Calculated properties

CoPtNiSi6 (P3m1) by r²SCAN => ΔHf -0.41 eV atom⁻¹